DFT results

Crystal; System; Method; Remark; Shortest lattice parameter [Å]; Second-longest lattice constant [Å]; Largest lattice constant [Å]; Volume per f.u. [Å³]; Largest deviation of an atom from its ideal position [Å]
Sc/W co-substituted anatase TiO2 with 2 Sc and 1 W on the Ti sublattice per 16 f.u.; lowest-energy configuration found, relaxed to zero stress, space group P-4m2; r2SCAN+rVV10; not checked against measurements; 3.802; 3.802; 9.651; 34.87; 0.13